First-principles data

NpAl<sub>2</sub>Sr<sub>3</sub>O<sub>9</sub> (space group P-3m1) by r2SCAN meta-GGA => magnetic moment per atom 0.00 Bohr magnetons per atom
PuNiLa<sub>2</sub>O<sub>8</sub> (space group P-1) by HSE06 hybrid DFT => computed smallest direct gap 2.35 eV
NpCsCl<sub>6</sub> (space group R-3m) by r2SCAN+U => Cl quadrupolar coupling magnitude 13.8 MHz, Cl NQR frequency ν<sub>NQR</sub> (highest line) 7.10 MHz
LiCaAlF6 (space group P-31c) by r2SCAN meta-GGA => hole effective mass in the ab plane 33 m0, m*<sub>h</sub>,∥c 15 m0
C<sub>4</sub>H<sub>2</sub>CdN<sub>2</sub>O<sub>2</sub> (space group C2/c) by r2SCAN+rVV10 => B/G 4.36, v<sub>l</sub> 4.17 km s⁻¹, shear sound velocity 1.75 km s⁻¹, v<sub>m</sub> 1.98 km s⁻¹, characteristic Debye temperature Θ 270 K, amorphous limit of the lattice thermal conductivity 0.90 W m-1 K-1
Ru<sub>19</sub>Nd<sub>5</sub>P<sub>12</sub> (space group P-62m) by r2SCAN meta-GGA => formation energy -0.90 eV/atom
PtLa<sub>2</sub>O<sub>2</sub> (space group I4/mmm) by HSE06 hybrid DFT => computed smallest direct gap 1.42 eV, computed band-gap energy (incl. SOC) 1.24 eV, computed min. direct gap (incl. SOC) 1.24 eV
MoZrCa<sub>2</sub>O<sub>6</sub> (space group P2<sub>1</sub>/c) by r2SCAN+U => magnetic moment per atom 0.00 Bohr magnetons per atom
Mg4PtAg (space group C2/m) by r2SCAN meta-GGA => unscreened free-electron (Drude) plasma energy 6.57 eV, smallest eigenvalue of the unscreened plasma frequency tensor 5.96 eV, first (lowest) plasmon energy 10.96 eV, plasmonic FOM (−Re ε/Im ε) at 633 nm 0.70, percentage of solar radiation absorbed by an opaque slab 26 %, luminous transmittance of a 10 nm thick film 25 %
CrMo<sub>6</sub>W (space group P4/mmm) by r2SCAN meta-GGA => magnetic moment per atom 0.05 Bohr magnetons per atom
Bi4O3(BO3)2 (space group P21/c) by HSE06 hybrid DFT => computed band gap 4.00 eV [experimental value: band gap = 3.02 eV]
Bi<sub>6</sub>La<sub>5</sub>Sr (space group C2/m) by r2SCAN+rVV10 => electronic DOS at the Fermi energy 0.39 per eV per atom
LuGaTeO6 (space group P312) by r2SCAN meta-GGA => electric field gradient V<sub>zz</sub> at Lu -6.54 ×10²¹ V/m², electric field gradient asymmetry η at the lutetium nucleus 0.00, Lu quadrupolar coupling magnitude 552 MHz, Lu NQR frequency ν<sub>NQR</sub> (highest line) 118 MHz, electric field gradient V<sub>zz</sub> at Ga 1.97 ×10²¹ V/m², electric field gradient asymmetry η at the gallium nucleus 0.00
Cu<sub>2</sub>AsSe<sub>3</sub> (space group Fdd2) by r2SCAN meta-GGA => electric field gradient V<sub>zz</sub> at As -9.67 ×10²¹ V/m², electric field gradient asymmetry η at the arsenic nucleus 0.08, As quadrupolar coupling magnitude 72.7 MHz, As NQR frequency ν<sub>NQR</sub> (highest line) 36.4 MHz
Ga<sub>2</sub>InMgBa (space group I-4m2) by r2SCAN meta-GGA => minimum Ga–Ga interatomic distance 2.59 Å, minimum In–Ga interatomic distance 2.85 Å, minimum Mg–Ga interatomic distance 2.85 Å, minimum Ba–Ga interatomic distance 3.53 Å
Co<sub>3</sub>FeMo<sub>2</sub> (space group P6<sub>3</sub>/mmc) by r2SCAN meta-GGA (remark: metallic, and in good metals electrons carry most of the heat) => B/G 2.28, v<sub>l</sub> 6.11 km s⁻¹, shear sound velocity 3.21 km s⁻¹, v<sub>m</sub> 3.59 km s⁻¹, characteristic Debye temperature Θ 462 K, amorphous limit of the lattice thermal conductivity 1.3 W m-1 K-1
WSnO<sub>4</sub> (space group P2/c) by r2SCAN meta-GGA => formation energy -1.98 eV/atom [experimental value: WSnO4 (phase not stated): formation enthalpy = -1163 kJ/mol (298 K)]
Ga<sub>2</sub>CuLa (space group Cmmm) by r2SCAN meta-GGA => K<sub>0</sub> 83 GPa
Sc3Cu3Ge2Si (space group P-62m) by r2SCAN meta-GGA => unscreened free-electron (Drude) plasma energy 1.81 eV, smallest eigenvalue of the unscreened plasma frequency tensor 1.46 eV, first (lowest) plasmon energy 16.63 eV, percentage of solar radiation absorbed by an opaque slab 50 %, luminous transmittance of a 10 nm thick film 25 %, energy width ΔE of the hyperbolic window 0.00 eV
C<sub>24</sub>H<sub>26</sub>N<sub>4</sub>O<sub>4</sub> (space group P-1) by HSE06 hybrid DFT => computed band gap 3.32 eV
AuY<sub>4</sub>SeS<sub>2</sub> (space group P2/m) by r2SCAN meta-GGA => orbital-resolved DOS at E<sub>F</sub> for Y 4d (eV⁻¹ per Y atom) 0.83, orbital-resolved DOS at E<sub>F</sub> for Au 5d (eV⁻¹ per Au atom) 0.065, orbital-resolved DOS at E<sub>F</sub> for Se 4p (eV⁻¹ per Se atom) 0.089, orbital-resolved DOS at E<sub>F</sub> for S 3p (eV⁻¹ per S atom) 0.099
AlScMgO<sub>4</sub> (space group Imma) by r2SCAN meta-GGA => average partial charge on magnesium by Bader partitioning 1.75 e, average partial charge on scandium by Bader partitioning 2.07 e, average partial charge on aluminum by Bader partitioning 2.56 e, average partial charge on oxygen by Bader partitioning -1.60 e
LaNiAuGa2 (space group P4/nmm) by r2SCAN meta-GGA => Ni quadrupolar coupling magnitude 5.10 MHz, Ni NQR frequency ν<sub>NQR</sub> (highest line) 2.55 MHz
LaPdCuGa2 (space group I-4m2) by r2SCAN meta-GGA => optical reflectivity R at 450 nm 41 %, optical reflectivity R at 550 nm 50 %, optical reflectivity R at 633 nm 60 %, optical reflectivity R at 650 nm 61 %